surface reaction CH3C(N)NC(CH2)CH2* → CH2C(CH2)NC(CH2)N* + H* on the Ni-terminated δ-Ni2Si(100) surface (axes b < a < c)
functional: r²SCAN+rVV10//rev-vdW-DF2
remark: the same calculation in rev-vdW-DF2 missed its lab check
activation barrier from the adsorbed reactant: 1.18 eV

wet-etch step in which NH3 in water breaks the Ga-O bond of the Ga2O3 cluster model Ga(OH)2(H2O)-OGa(OH)2(H2O), 1 M etchant, 3 more waters treated explicitly, bond from the metal to the incoming group forms first
functional: ωB97M-V/SMD//B3LYP-D4
remark: this method missed its lab check; includes the metal's uptake of water; the metal may hold too few waters; forms with a further bridge, which can be much lower, were left out
Gibbs energy of the reactant complex relative to the separated reactants (25 °C): -20.9 kJ/mol
Gibbs energy of the first transition state relative to the separated reactants (Ga-N forms, 25 °C): 17.4 kJ/mol
Gibbs energy of the intermediate relative to the separated reactants (with the bond whole and a new group other than water on the metal, 25 °C): -14.8 kJ/mol
Gibbs energy of the second transition state relative to the separated reactants (Ga-O breaks, 25 °C): 12.3 kJ/mol
Gibbs energy of the product complex relative to the separated reactants (25 °C): -2.3 kJ/mol

helium–oxygen neutral-atom pair in isolation, O → He (at rest), vs. E_lab, classical scattering on the repulsive part of V(r), lowest state found
functional: scalar-relativistic r²SCAN
remark: not checked against measurements
nuclear stopping cross section (at 500 eV): 87.2 eV Å²
nuclear stopping cross section (at 1499 eV): 124 eV Å²
nuclear stopping cross section (at 4997 eV): 133 eV Å²
nuclear stopping cross section (at 14991 eV): 102 eV Å²

amorphous In-Zn oxide (In:Zn = 1:5), H atom (neighbours Zn at 1.69 Å (which has 4 O), Zn at 1.73 Å (3 O); nearest O at 2.31 and 2.50 Å) at interstitial H (charge 0; as H on metal; nearest metals Zn at 1.7 Å, Zn at 1.7 Å, Zn at 2.4 Å, Zn at 2.7 Å and Zn at 2.8 Å)
functional: DFT (r2SCAN)
remark: a learned potential made the glass; this form is never the stable one in HSE06
net s spin on the atom (in its PAW sphere): 0.139 electrons

amorphous In-Ga mixed oxide with a molar In-to-Ga ratio of 1:2, Ga atom (with a share of the trapped electrons; neighbours O at 1.84, 1.84 and 1.94 Å; nearest metal In at 2.70 Å; 3.44 Å from the defect) at interstitial H (charge -1; as a hydroxyl; nearest metals In at 2.6 Å, In at 2.8 Å, Ga at 2.9 Å, Ga at 3.0 Å and Ga at 3.4 Å)
functional: DFT (r2SCAN)
remark: such values missed their lab check; a learned potential made the glass; metals trap two of the electrons, and in HSE06 such forms are almost never as stable as charge +1
quadrupole coupling C_Q of ⁷¹Ga: 14.1 MHz
field-gradient asymmetry η: 0.41

am-Al2O3 with a surface OH concentration of 7.2 per nm², surface Al atom (bonded to 5 O, and to N of the adsorbate; 1.8 Å below the adsorbate-free surface's top heavy atom) beside intact adsorbed SiH(NMe2)3, adsorbed at a surface density of 0.90 × 10¹⁴ per cm²
functional: r²SCAN ΔSCF on r²SCAN+rVV10 geometries
remark: its lab check passed, but had no case like this; one small patch, and a learned potential made the glass; the surface is metastable, as it has a lower form
core-level Al 2p3/2 binding-energy shift (relative to the substrate's own line): 0.64 eV
initial-state part of the Al 2p3/2 shift (relative to the substrate's own line): 0.68 eV
final-state (screening) part of the Al 2p3/2 shift (relative to the substrate's own line): -0.04 eV

hydroxylated α-cristobalite SiO2(101) (single silanols, 4.9 OH/nm²), band of the bend of OH bonded to Si (one mode per cell) at the reacting site after the step O-HfCl3* + H2S → O-HfCl2(SH)* + HCl (earlier: HfCl4 binds at O-H and loses Cl as HCl), slab model with a cell area of 1.6 nm²
functional: r²SCAN+rVV10
remark: such values missed their lab check in r2SCAN+rVV10; the product may have lower forms
harmonic wavenumber: 1015 cm-1

a free-standing (111) film of 5 cation layers cut from polar orthorhombic (Pca21) ZrO2, polar axis c, 1×2 cell, with 1 × (F⁻ added on the positive face and O replaced by F on the negative face) per 92 Å² cell
functional: PBEsol on r²SCAN+rVV10 geometries
remark: not checked against measurements; includes the effect of the field from its faces' net charge
excess energy per surface area (mean of both faces, relative to the crystal and free HF and H2O at 0 K): 1.001 J/m²
energy relative to the bulk monoclinic (P21/c) phase and free HF and H2O at 0 K: 338.3 meV per cation
energy change from the bare film (per pair of charges put on the faces, taking up HF and giving off H2O, negative if favorable): -3.310 eV

Ru (0001), bare, reaction [C8H10N]* + HfCp(NMe2)3 → NMe2* + [C8H10N]Hf(C5H5)(NMe2)2* (HfCp(NMe2)3 = (cyclopentadienyl)tris(dimethylamido)hafnium) at a full inhibitor layer of N,N-dimethylaniline (bound by PhNMe2 → C8H10N* + ½ H2; 1.9 per nm²), supercell area 1.57 nm², p_gas = 10 Pa
functional: transition-state theory on r²SCAN+rVV10
remark: not checked against measurements; from a constrained structure, not a true saddle; with estimated vibrations
log10 of the prefactor of the reaction from the adsorbed state in s⁻¹ (250 °C): 8.4
log10 of the rate constant of the reaction from the adsorbed state in s⁻¹ (250 °C): -38.2

dissociative ionization of gaseous RhCl(CO)3 by electron impact to give RhCl(CO)2 + CO⁺ + 2 e⁻
functional: B2GP-PLYP-D3(BJ)//ωB97X-D3(BJ)
remark: not checked against measurements
thermochemical threshold energy at 0 K: 15.43 eV

dissociation of adsorbed W(CH) into W* and CH* on W(110)
functional: rev-vdW-DF2
remark: this method missed its lab check
activation barrier from the adsorbed reactant: 0.12 eV

gas-phase dissociative ionization e⁻ + Ir(acac)(cod) → Ir(acac)⁺ + cod + 2 e⁻, acac: acetylacetonato, cod: 1,5-cyclooctadiene
functional: r²SCAN-D4//ωB97X-D3(BJ)
remark: not checked against measurements
thermochemical threshold energy at 0 K: 12.12 eV

nitrided SiO2 on 4H-SiC(11-20), N atom (bonded to 3 Si at 1.69 to 1.85 Å; 1.7 Å from the defect's centre; 0.8 Å into the 4H-SiC from the interface) at a Si dangling bond (backed by two C and one N) (charge +1; 0.9 Å into the 4H-SiC from the interface) in a stack
functional: HSE06 ΔSCF
remark: atoms' shifts narrowly missed their lab check; one small model of the interface
core-level N 1s binding energy (from the valence band maximum of 4H-SiC, calibrated to one measured line): 397.18 eV

the gas-phase reaction Pt(CH3)2(CO)2 → Pt(CO)2 + C2H6
functional: ωB97M-V//PBE0-D3(BJ)
remark: not checked against measurements
reaction enthalpy at 298 K: -4.6 kJ/mol

O-deficient site (V_O) with 2 H added, close to the a-HfO2/a-In3GaZn2O8 interface, 2.9 angstroms inside the In3GaZn2O8 (amorphous) from interface 1
functional: DFT (r2SCAN)
remark: one site in one model; includes a wider rearrangement of the stack; a lower structure may be missing; the passivant doesn't stay bonded at the defect; not checked against measurements
binding energy (positive if bound) relative to 2 separate atoms of interstitial H 6.3 Å into the amorphous In3GaZn2O8 (Fermi level at the VBM of amorphous In3GaZn2O8): -0.87 eV
binding energy (positive if bound) relative to 2 separate atoms of interstitial H 6.3 Å into the amorphous In3GaZn2O8 (Fermi level at mid-gap of amorphous In3GaZn2O8): -0.87 eV

first transition state in the aqueous oxidation of the Si-Ge bond of Si(SiH3)2(OH)-GeH3 (a cluster model of SiGe) by HO2⁻, 3 further explicit waters, etchant at 1 mol/L, multistep oxidation; at this point: Si-O forms
functional: ωB97M-V/SMD//B3LYP-D4
Si-Ge Wiberg bond order (bond to the leaving group): 0.87
intrinsic atomic orbital charge on the central Si: 0.63 e
intrinsic atomic orbital charge on the leaving Ge: 0.11 e
Si-O Wiberg bond order (forming bond): 0.17

ZrMoP (P-62m), r2SCAN structure
functional: DFT (PBEsol)
ballistic conductance per area (across the (0001) plane): 0.344 ×10¹⁵ S/m²
ballistic conductance per area (across the (10-10) plane): 0.212 ×10¹⁵ S/m²
ballistic conductance per area (across the (11-20) plane): 0.215 ×10¹⁵ S/m²
ballistic conductance per area (across the (10-11) plane): 0.322 ×10¹⁵ S/m²

pseudomorphic Ti on Ag(100), 1 monolayer
functional: r²SCAN+rVV10
work function: 3.98 eV
shortest distance from the first layer to substrate Ag: 2.86 Å
Bader charge per atom of the first layer: 0.61 e
magnitude of the top layer's Hirshfeld spin moment per atom: 1.99 μB
top layer's d-band centre relative to the Fermi level: 0.99 eV

reaction MoOCl4* + Si* → MoOCl3* + SiCl* on Si-terminated Mo5Si3(110)
functional: rev-vdW-DF2
remark: this method missed its lab check
activation barrier from the separately adsorbed reactants: 1.01 eV

gas-phase dissociation NEtMe2 → NEtMe + CH3, parent molecule: ethyldimethylamine
functional: B2GP-PLYP-D3(BJ)//ωB97X-D3(BJ)
remark: not checked against measurements
bond dissociation energy at 0 K: 3.15 eV

O-site vacancy in amorphous quaternary In–Ga–Zn–O, In:Ga:Zn = 3:2:1, realization no. 4 of the 174-atom cell
functional: hybrid DFT (HSE06)
remark: a learned potential made the glass; not checked against measurements; the RPA puts such levels lower in energy
transition level below conduction band (+2/0, between each charge's most stable site): -0.46 eV

Ti37Al27C36 (amorphous), without spin polarization
functional: DFT (r2SCAN)
remark: not checked against measurements; a learned potential made the glass
density: 3.90 g/cm³
density of states at the Fermi level: 0.38 states/(eV atom)

layered hexagonal (held flat) AlN with Sc on 25% of the cation sites, with the dopants filling adjacent basal planes in turn, stress-free, Al36Sc12N48 cell
functional: r²SCAN+rVV10
volume per cation site: 21.34 Å³
c/a ratio: 1.220

clean AlN(10-10), reaction Ga (adatom) + Al (top layer) → Ga (top layer) + Al (adatom) (incorporation of an adatom), 1.23 nm² cell
functional: ωB97M-V//r²SCAN+rVV10
remark: not checked against measurements
incorporation energy (negative if favourable): 1.56 eV